DFT results

Calculations on the dissociation CoF* → Co* + F* on Co/Si-terminated CoSi₂(110) with rev-vdW-DF2 (remark: this method missed its lab check) yield an activation barrier relative to the adsorbed reactant of 0.72 eV.
Calculations on vacancy-mediated migration of Ta in Ti₂CN [I4₁/amd] (ordered-alloy cell, substitutional defect at Ti as a complex with a Ti monovacancy) with PBEsol on r²SCAN geometries (remark: the same calculation in r2SCAN missed its lab check; diffusion in real samples may be far faster) yield an activation energy of diffusion with equilibrium vacancies, referenced to bulk Ti of 10.77 eV.
Calculations on the reaction Pb(PMe3)2* + 2 F* → Pb vacancy + PbF2(PMe3)2(g) at a top Pb atom (originally bonded to 7 F) on β-PbF2(111) (1.35 nm² cell) with rev-vdW-DF2//r²SCAN+rVV10 (remark: not checked against measurements; a state may be metastable; crowded by its periodic images; the vacancy's form may be peculiar to r2SCAN+rVV10) yield a desorption energy of the volatile etch product of 1.65 eV.
Calculations on GaSb (space group F-43m) doped with 5.5×10²⁰ cm⁻³ C occupying 3.12% of the Ga sublattice (ordered neutral dopants, r2SCAN+rVV10 lattice parameters of the pristine host, spin-orbit coupling neglected) with TASK on r²SCAN geometries (remark: not checked against measurements; its carriers are neither clearly free nor bound) yield a calculated mean energy of the in-gap dopant band (VBM = 0) of 0.64 eV, a calculated lowest energy of the dopant-induced band in the gap, referenced to the top of the valence band of 0.00 eV, a calculated upper edge of the in-gap impurity band relative to the VBM of 0.80 eV, a proportion of in-gap impurity band states occupied by electrons of 51 %, a C character of the in-gap impurity band of 13 % and a combined contribution of the sites adjacent to the C dopant to the in-gap defect band of 38 %.
With r²SCAN on r²SCAN+rVV10 geometries, we obtain for the reaction Si-O + HF → Si-F + H-O of one molecule with one Si-O bond in Na₂Si₂O₅ in non-crystalline form (minimum encountered when sampling such bonds) (remark: the same calculation in r2SCAN+rVV10 missed its lab check on reaction energies; a learned potential made the glass; the search is unsure in glasses with a metal; the attacked bond doesn't fully break) a ΔE_rxn (vs. free molecule + empty glass, negative = favourable) of -1.31 eV.
With BEEF-vdW on rescaled rev-vdW-DF2 geometries, we obtain for oxygen ingress at the (110) face of tungsten (O coverage 10.5 nm⁻² (6 per cell), least strongly bound atom, lowest-energy adsorption site → lowest-energy subsurface site (depth ≤ 2.15 Å), others stay on the surface) (remark: not checked against measurements; the saddle leads to a state with another adatom moved) an overall electronic energy barrier (w/o ZPVE) of 3.79 eV.
With r²SCAN with a full core hole, we obtain for an O atom (neighbours Zn at 1.92 Å (which has 4 O), Zn at 1.94 Å (4 O), In at 2.02 Å (4 O)) in amorphous phase of In-Ga-Zn-O with 1:3:6 cation stoichiometry (pristine, quenched model 7, 1 eV broadening, energies calibrated against the measured ZnO peak) (remark: such values missed their lab check; a learned potential made the glass) an O K-edge absorption threshold (taken at a cross-section of 0.25 Mb) of 531.39 eV, an O K-edge XAS centroid (528–548 eV) of 538.44 eV, an O K-edge XAS peak position (1st of 3 peaks) of 533.5 eV, an E_peak (O K-edge XAS, 2nd of 3 peaks) of 535.6 eV and an O K-edge photoabsorption peak location (no. 3 of 3) of 543.2 eV.
With rev-vdW-DF2, we obtain for BHN(C(CH₃)(NCH₃))(CH₃)* on Ru(101̄1) (remark: some starts fell apart, so it may be short-lived) a length of the longest N-C bond within the adsorbed species of 1.48 Å and a length of the C–C bond in the adsorbed state of 1.51 Å.
Calculations on an O atom (neighbours Ga at 1.87 Å (which has 4 O), Zn at 1.91 Å (3 O), In at 2.18 Å (5 O), In at 2.48 Å (6 O); 2.47 Å from the defect) at an O vacancy (charge +2; the missing O was bonded to 2 In, 1 Ga and 1 Zn; nearest metals In at 2.3 Å, In at 2.3 Å, Ga at 2.3 Å, Zn at 2.4 Å and Ga at 3.6 Å) in amorphous In-Ga-Zn oxide (In:Ga:Zn = 3:2:1) (1 eV broadening, energy scale calibrated to ZnO's measured peak) with LAK with a full core hole on r²SCAN geometries (remark: not checked against measurements; a learned potential made the glass; includes a lasting rearrangement of the glass) yield an O K-edge σ_abs at peak 1 of 2 of 1.47 Mb and an O K-edge absorption cross section at the 2nd of 2 peaks of 0.70 Mb.
With r2SCAN, we obtain for palladium monosilicide [Pnma] (MnP-type, b < a < c, (001)[010] shear, all other stress components relaxed) (remark: the structure may change to another form before the highest stress; past the first instability in r2SCAN) a lowest Christoffel eigenvalue ρv² over all propagation directions at 17.5% shear strain of 6.1 GPa, a lowest Christoffel eigenvalue ρv² over all propagation directions at 21% shear strain of 18.0 GPa and a lowest Christoffel eigenvalue ρv² over all propagation directions at 24.5% shear strain of 13.2 GPa.
Calculations on a C atom (bonded to 3 H and Al; one of 2 alike) of intact adsorbed AlMe2(OiPr) on β-Si3N4(0001) with 6.0 OH and 6.0 NH per nm² (coverage 0.67 per nm²) with HSE06 ΔSCF on r²SCAN+rVV10 geometries (remark: not checked against measurements; the surface is metastable, as it has a lower form) yield a C 1s XPS chemical shift vs. gas-phase DMAI (its C bonded to 3 H and Al) of -1.15 eV.
With rev-vdW-DF2, we obtain for the TS geometry for migration of atomic nitrogen into the ZrSi₂(021) surface terminated by Si (axes c < a < b, the most weakly bound atom of an adsorbed layer of 4.9 N atoms/nm² (3 per cell), with the others left on the surface, between its most stable site on the surface and that up to 2.58 Å deep) (remark: the highest saddle may be that of a move along the surface) a max. host atom displacement (combined effect of all N in the cell) of 0.33 Å and a lattice distortion energy of the host per cell, induced by all N atoms together of 1.38 eV.
Calculations on an O atom (bonded to 2 Ge at 1.77 to 1.83 Å with an angle of 134°; 2.8 Å from the defect's centre; 4.8 Å into the amorphous GeO2 from the interface) at an O vacancy (charge 0; 3.5 Å into the amorphous GeO2 from the interface) in a stack of GeO2 on Ge(001) with r²SCAN ΔSCF on HSE06 geometries (remark: atoms' shifts narrowly missed their lab check; one small model of the interface; without the defect, a final state kept from drawing electrons into an empty level; a final state kept from drawing electrons into an empty level) yield a ΔEB(O 1s) relative to the same atom in the defect-free system of -0.42 eV.
Calculations on an ordered monolayer of the phosphonic acid C6H6F9O3P (R-PO(OH)2 → RPO3H* + H*, R = 1H,1H,2H,2H-perfluorohexyl, H* on a surface anion) on clean rutile SnO₂(110) slab (areal density 2.33 nm⁻², 1-molecule supercell) with rev-vdW-DF2 (remark: this kind of calculation missed its lab check; sensitive to the slab's thickness; such changes were mostly too negative; protons moved, so the layer isn't quite the equation's product) yield a ΔΦ (vacuum level shift, no band bending) of -0.04 eV.
With PBEsol on HSE06 geometries, we obtain for the Zn-Zn pair (Zn_Ga–Zn_Ga) in wurtzite gallium nitride [P6₃mc] (charge -1, spin 1/2, about Cs symmetry, nucleus: Ga with 4 N at 1.92 to 1.95 Å, 3.7 Å from the atom with the most spin, mean of 2 alike) a CQ(⁶⁹Ga) of -6.71 MHz and a net unpaired spin inside the atomic Voronoi polyhedron of -0.001 electrons.
Calculations on Si on B's site next to a vacancy of N in h-BN [P63/mmc] (at the measured lattice, charge +1, spin 1/2, about C2 symmetry, nucleus: N with 2 B at 1.44 to 1.47 Å and 1 Si at 1.71 Å, 2.83 Å from the atom with the most spin, mean of 2 alike) with r²SCAN on HSE06 geometries (remark: in a test radical the isotropic part was over 25% off the all-electron value) yield an a_iso(¹⁴N) of 6.35 MHz and a nitrogen-14 anisotropic hyperfine parameter (A∥ − a)/2 of 1.56 MHz.
With optB88-vdW//rev-vdW-DF2, we obtain for the surface reaction SiH(CH₃)₃_ads → SiH(CH₃)₂_ads + CH₃_ads over Pt(111) (remark: not checked against measurements) an energy of reaction with all species adsorbed separately of -0.97 eV.
With DD-r²SCAN, we obtain for the vacancy-W pair (Vac_Hf–W_Hf) in baddeleyite-type hafnium oxide (spin magnetic moments of 1 and 0 μB in charge states -1 and -2, respectively) (remark: one charge is never the lowest (negative U); such values missed their lab check) a vertical optical emission energy, conduction band to defect, charge -1 before capture of 2.92 eV and a vertical absorption energy for exciting an electron from the defect at charge -2 to the conduction band of 6.09 eV.
With harmonic transition-state theory on RPBE//rev-vdW-DF2, we obtain for CH₃OH(ads) → CH₂OH(ads) + H(ads) on Mo(321) at a PhEt precoverage of 1.2 nm⁻² (1.67 nm² cell, PhEt: ethylbenzene) (remark: any barrier to entering the layer is left out) a log10(sr) at 300 °C, with sr the reactive sticking coefficient without blocking by the layer of -8.7.
Calculations on an O atom (bonded to 1 In, 1 Ga and 1 Zn; 3.18 Å from the defect) at an O vacancy holding two H (charge +2; as one H on metal and a hydroxyl; the missing O was bonded to 1 Ga and 2 Zn; nearest metals Ga at 1.9 Å, Zn at 2.0 Å, Zn at 2.5 Å, Ga at 3.3 Å and Zn at 3.4 Å) in amorphous In-Ga-Zn oxide (In:Ga:Zn = 1:1:2) with r2SCAN (remark: such values missed their lab check; a learned potential made the glass) yield a ¹⁷O quadrupole coupling constant (C_Q) of 5.86 MHz and a ηQ of 0.43.
Calculations on wurtzite AlN co-doped with In (8.33% of cation sites) and La (8.33% of cation sites) (no applied stress, one quasirandom Al₄₀In₄La₄N₄₈ supercell, lowest-energy route found for polarity inversion of 48 f.u., path unconstrained) with HSE06 on r²SCAN+rVV10 geometries (remark: not checked against measurements) yield an energy barrier for polarization reversal of 62.0 meV per formula unit.
With HISS, we obtain for O_i near the a-Al₂O₃/a-SiO₂ interface (0.5 Å into the amorphous Al2O3 from interface 2, bonded to 1 O + 1 Si at charge +1, bonded to 1 Al + 1 Si at charge -2, Fermi level at the VBM of amorphous Al2O3, against O2 molecules) (remark: one site in one model; not checked against measurements) a defect formation energy E_f for q = 0 of 1.30 eV.
With r2SCAN, we obtain for a Ga atom (bonded to 4 O; 3.68 Å from the defect) at an O vacancy holding two H (charge 0; as two H on metals; the missing O was bonded to 3 Ga; nearest metals Ga at 1.7 Å, Ga at 2.1 Å, Ga at 2.9 Å, Ga at 3.2 Å and Ga at 3.5 Å) in am-Ga₂O₃ (remark: such values missed their lab check; a learned potential made the glass) a ⁷¹Ga QCC (C_Q) of -25.6 MHz and a ηQ of 0.07.
Calculations on Nb₇B₄C₄ [Immm] (relaxed using the r2SCAN functional, a the shortest axis and c the longest) with HSE06 + Boltzmann transport with a constant relaxation time (remark: the same calculation in r2SCAN missed its lab check on Hall coefficients for a constant mean free path; so anisotropic that a polycrystal's value can lie far from the mean) yield a low-field Hall coefficient R0 for H ∥ a at T = 295 K of -5.92 ×10⁻¹⁰ m³/C, an ordinary low-field Hall coefficient RH for B ∥ b at 295 K (negative for electrons) of -6.38 ×10⁻¹⁰ m³/C, an ordinary Hall coefficient R0 in the low-field limit (T = 295 K, H ∥ c, negative for electrons) of -4.27 ×10⁻¹⁰ m³/C and a direction-averaged ordinary low-field Hall coefficient RH at 295 K (negative for electrons) of -5.52 ×10⁻¹⁰ m³/C.